NaCu5V2O12 (Pn-3) / DFT (r2SCAN) / shear modulus: 78 GPa / elastic modulus: 208 GPa
Cm2MoO6 (C2/c, #15) / r2SCAN+U / overpotential for the oxygen evolution reaction (OER): 1.33 V / reaction Gibbs energy ΔG of the OH-to-O step: 0.84 eV / OH adsorption free energy: -0.55 eV / absolute difference between 1.6 eV and the free energy change of the OH-to-O step: 0.76 eV
Nb3Ru (P4/mmm), (201) surface / DFT (r2SCAN) / surface energy γ: 2.69 J/m²
Sr3Zr2NbN6 (C2/m) / r2SCAN+rVV10 / shear modulus: 125 GPa / elastic modulus: 303 GPa